PBEsol gives antimony-site phosphorus (P_Sb) (5-fold site) in USb2 (P4/nmm, #129) (substituted fraction x = 1/16) a lattice constant a of 4.232 Å, a lattice constant c of 8.445 Å, a mean distance from the doped site to its 5 nearest neighbours of 2.999 Å and a change in volume per atom of -1.798 %.